DFT results

r²SCAN+rVV10 gives Cd7ZnTe8 (F-43m) an average Bader volume of Cd of 24.4 Å3, an average Bader volume of Zn of 17.7 Å3 and an average Bader volume of Te of 43.9 Å3.
r²SCAN predicts that Ag4Au8Si (Pmm2) has an average Bader volume of Ag of 16.5 Å3, an average Bader volume of Au of 19.7 Å3 and an average Bader volume of Si of 12.9 Å3.
r²SCAN predicts that orthorhombic Ga6Mn6Y (#44) has an average Bader volume of Y of 15.3 Å3, an average Bader volume of Mn of 13.7 Å3 and an average Bader volume of Ga of 17.8 Å3.
r²SCAN predicts that orthorhombic ZrHf2Sc (#44) has an average Bader volume of Sc of 13.4 Å3, an average Bader volume of Hf of 27.1 Å3 and an average Bader volume of Zr of 24.3 Å3.
r²SCAN gives ScHf3N4 (Pm-3m) an average Bader volume of Sc of 8.7 Å3, an average Bader volume of Hf of 11.1 Å3 and an average Bader volume of N of 12.5 Å3.
r²SCAN+rVV10 predicts that KAlPo2 (I4/mcm) has an average Bader volume of K of 21.9 Å3, an average Bader volume of Al of 10.6 Å3 and an average Bader volume of Po of 51.9 Å3.
r²SCAN gives rhombohedral Al6PdLa2Si4 (#166) an average Bader volume of La of 23.2 Å3, an average Bader volume of Pd of 35.2 Å3, an average Bader volume of Al of 8.7 Å3 and an average Bader volume of Si of 33.8 Å3.
r²SCAN+rVV10 gives beta-As2Te3 an average Bader volume of As of 20.4 Å3 and an average Bader volume of Te of 33.6 Å3.
r²SCAN predicts that tetragonal SnMgCu2S4 (#121) has an average Bader volume of Cu of 14.2 Å3, an average Bader volume of Mg of 6.4 Å3, an average Bader volume of Sn of 18.7 Å3 and an average Bader volume of S of 27.9 Å3.
r²SCAN predicts that Ba3Bi2O6 (P-1) has an average Bader volume of Ba of 25.4 Å3, an average Bader volume of Bi of 25.4 Å3 and an average Bader volume of O of 17.4 Å3.
r²SCAN gives Sr2Ni3RhSn4 (P-4m2) an average Bader volume of Sr of 18.6 Å3, an average Bader volume of Ni of 18.0 Å3, an average Bader volume of Rh of 22.6 Å3 and an average Bader volume of Sn of 24.2 Å3.
r²SCAN gives Hf2ZrZn6 (P6/mmm) an average Bader volume of Hf of 15.7 Å3, an average Bader volume of Zr of 15.5 Å3 and an average Bader volume of Zn of 17.2 Å3.
r²SCAN predicts that DyPdPb (P-62m) has an average Bader volume of Dy of 17.4 Å3, an average Bader volume of Pd of 23.5 Å3 and an average Bader volume of Pb of 26.5 Å3.
r²SCAN gives orthorhombic Ni4Zr2ScGe2Si2 (#71) an average Bader volume of Sc of 11.1 Å3, an average Bader volume of Zr of 13.2 Å3, an average Bader volume of Ni of 13.2 Å3, an average Bader volume of Ge of 20.4 Å3 and an average Bader volume of Si of 14.5 Å3.
r²SCAN+rVV10 predicts that HfTaTe4 (P2/m) has an average Bader volume of Hf of 14.6 Å3, an average Bader volume of Ta of 16.1 Å3 and an average Bader volume of Te of 36.5 Å3.
r²SCAN gives tetragonal MgCa2Sr6 (#136) an average Bader volume of Sr of 36.9 Å3, an average Bader volume of Ca of 74.1 Å3 and an average Bader volume of Mg of 71.4 Å3.